DFT results

## Mo₃Al (Pm3̄n, cubic), antisite aluminum on the molybdenum sublattice (Al_Mo)
r²SCAN results
ΔV_rel, 216-site supercell: 0.7 Å³
distance from the point-defect atom to the closest molybdenum atom: 2.53 Å
QTAIM charge of the Al defect atom: 1.44 e

## one silicon atom incorporated at the platinum lattice site 4.0 Å below the PtSi (011) surface terminated by silicon, lattice parameters b < a < c
RPBE on rescaled rev-vdW-DF2 geometries results
remark: the same calculation in rev-vdW-DF2 missed its lab check on pure metals
substitution energy E_sub (Si on the Pt site, elemental solid reference states): 2.72 eV

## InGaZnO₄ in the amorphous phase, O atom (bonded to 2 In and 1 Zn; 3.59 Å from the defect) at an O vacancy holding one H (charge -1; as H on metal; the missing O was bonded to 1 In, 2 Ga and 1 Zn; nearest metals Ga at 1.8 Å, Ga at 2.1 Å, In at 2.3 Å, Zn at 2.4 Å and In at 3.7 Å)
HSE06 on r²SCAN geometries results
remark: such values missed their lab check; a learned potential made the glass; metals trap two of the electrons, and in HSE06 such forms are almost never as stable as charge +1
¹⁷O QCC (C_Q): 5.16 MHz

## (0001)-oriented β-Si₃N₄ with 6.0 NH₂ and 6.0 NH surface species per nm², band of the symmetric N-H stretch of weakly hydrogen-bonded NH2 bonded to Si (3 modes per cell) at the reacting site before the step N-H* + Si(nPr)Cl3 → N-Si(nPr)Cl2* + HCl, supercell cross-section 1.5 nm²
PBEsol results
average interatomic distance in the bonds that stretch: 1.023 Å